Calculated properties

anatase TiO2 co-doped with 2 Al and 1 Mo on Ti sites per 8 formula units, space group Cm, lowest-energy configuration sampled, fully relaxed at zero pressure by r2SCAN+rVV10 (remark: not checked against measurements) -> share of O in the valence band edge 0.96, share of Mo in the conduction band edge 0.47, share of Ti in the conduction band edge 0.39, share of O in the conduction band edge 0.14